DFT results

1. P replacing In near the interface of Al2O3 on In-terminated InP(001), 0.9 Å into the InP from interface 1, the upper cation-terminated (001) face of InP against Al2O3, at a site bonded to 3 O + 2 P: DFT (r2SCAN) (remark: one site in one model; shallow levels aren't counted) lowest-energy charge state over the entire InP bandgap 0.00 e